Computed values

| crystal | space group | case | theory | remark | result |
|---|---|---|---|---|---|
| corundum (aluminum(III) oxide) | - | (Y_{Al}–Y_{Al}) defect complex, charge +1, spin 1/2, about C1 symmetry, nucleus: O with 3 Al at 1.88 to 2.01 Å and 1 Y at 2.51 Å, with the most spin | DFT-HSE06 | - | isotropic hyperfine interaction with the oxygen-17 nucleus -48.2 MHz; axial component of the ¹⁷O hyperfine tensor, (A∥ − A_iso)/2 -96.5 MHz; ¹⁷O quadrupole coupling constant -9.95 MHz; asymmetry of the EFG tensor 0.30; Voronoi spin population of the atom 0.599 electrons; s contribution to the site's PAW-sphere spin magnetisation 0.010 electrons |
| monoclinic hafnium(IV) oxide | P2_1/c | (La_{Hf}–Nb_{Hf}) defect complex, charge +1, spin 1/2, about C1 symmetry, nucleus: O with 1 O at 2.09 Å and 4 Hf at 2.20 to 2.50 Å, with the most spin | r2SCAN on HSE06 geometries | in a test radical the isotropic part was over 25% off the all-electron value | isotropic hyperfine interaction with the oxygen-17 nucleus -94.4 MHz; axial component of the ¹⁷O hyperfine tensor, (A∥ − A_iso)/2 -72.8 MHz |
| monoclinic gallium sesquioxide | - | (Be_{Ga}–Hf_{Ga}) defect complex, charge +1, spin 1/2, on the Ga site with 4 O at a mean 1.84 Å and the Ga site with 6 O at a mean 2.00 Å, about C1 symmetry, nucleus: O with 1 Be at 1.87 Å and 2 Ga at 2.11 Å, with the most spin | DD-PBE0 on HSE06 geometries | - | isotropic hyperfine interaction with the oxygen-17 nucleus -54.0 MHz; axial component of the ¹⁷O hyperfine tensor, (A∥ − A_iso)/2 -134 MHz; ¹⁷O quadrupole coupling constant -14.4 MHz; Voronoi spin population of the atom 0.921 electrons |
| monoclinic zirconium(IV) oxide | - | (F_{O}–Mg_{Zr}) defect complex, charge 0, spin 1/2, on the O site with 3 Zr at a mean 2.09 Å, about C1 symmetry, nucleus: O with 1 Mg at 2.18 Å and 2 Zr at 2.20 to 2.25 Å, with the most spin | DD-PBE0 on HSE06 geometries | this charge is never the stable one | isotropic hyperfine interaction with the oxygen-17 nucleus -40.1 MHz; axial component of the ¹⁷O hyperfine tensor, (A∥ − A_iso)/2 -125 MHz; ¹⁷O quadrupole coupling constant -14.9 MHz; Voronoi spin population of the atom 0.857 electrons |
| ordered Hf0.5Zr0.5O2 | Pc | (Sc_{Hf}–Y_{Zr}) defect complex, polar orthorhombic phase, Hf and Zr in alternate (001) planes, charge -1, spin 1/2, about C1 symmetry, nucleus: O with 1 Sc at 2.12 Å, 1 Hf at 2.17 Å and 1 Y at 2.37 Å, with the most spin | PBEsol on HSE06 geometries | this charge is never the stable one | isotropic hyperfine interaction with the oxygen-17 nucleus -23.9 MHz; axial component of the ¹⁷O hyperfine tensor, (A∥ − A_iso)/2 -81.7 MHz; ¹⁷O quadrupole coupling constant -8.79 MHz; Voronoi spin population of the atom 0.550 electrons |
| hexagonal La2O3 | P-3m1 | vanadium (V, which isn't a vacancy) on La's site, charge +1, spin 1/2, about Cs symmetry, nucleus: O with 1 V at 1.83 Å and 3 La at 2.41 Å, 1.83 Å from the atom with the most spin | DFT-HSE06 | - | isotropic hyperfine interaction with the oxygen-17 nucleus -0.03 MHz; axial component of the ¹⁷O hyperfine tensor, (A∥ − A_iso)/2 -9.07 MHz; ¹⁷O quadrupole coupling constant -2.63 MHz; asymmetry of the EFG tensor 0.80; Voronoi spin population of the atom 0.034 electrons; p-projected spin magnetization within the atom's PAW sphere 0.020 electrons |
| low quartz (silicon(IV) oxide) | - | (Ge_{Si}–Li_{i}) defect complex, charge 0, spin 1/2, about C1 symmetry, nucleus: O with 1 Si at 1.61 Å, 1 Li at 1.83 Å and 1 Ge at 2.01 Å, 2.01 Å from the atom with the most spin | PBEsol on HSE06 geometries | this charge is never the stable one | isotropic hyperfine interaction with the oxygen-17 nucleus -144 MHz; axial component of the ¹⁷O hyperfine tensor, (A∥ − A_iso)/2 -30.2 MHz; ¹⁷O quadrupole coupling constant -3.34 MHz; Voronoi spin population of the atom 0.194 electrons |
| cubic yttrium sesquioxide | - | (Al_{Y}–H_{i}) defect complex, charge 0, spin 1/2, on the Y site with 6 O at a mean 2.28 Å, about C1 symmetry, nucleus: O with 4 Y at 2.27 to 2.28 Å and 1 H at 2.59 Å, 2.59 Å from the atom with the most spin | DD-PBE0 on HSE06 geometries | this charge is never the stable one | isotropic hyperfine interaction with the oxygen-17 nucleus -12.5 MHz; axial component of the ¹⁷O hyperfine tensor, (A∥ − A_iso)/2 -6.41 MHz; ¹⁷O quadrupole coupling constant -0.91 MHz; Voronoi spin population of the atom 0.036 electrons |
| rutile titanium(IV) oxide | - | Co_{Ti} center, charge +1, spin 1, about C1 symmetry, nucleus: O with 3 Ti at 1.87 to 2.01 Å, 2.79 Å from the atom with the most spin | PBEsol on HSE06 geometries | this charge is never the stable one | isotropic hyperfine interaction with the oxygen-17 nucleus -1.42 MHz; axial component of the ¹⁷O hyperfine tensor, (A∥ − A_iso)/2 -1.38 MHz; ¹⁷O quadrupole coupling constant -1.52 MHz; Voronoi spin population of the atom 0.016 electrons |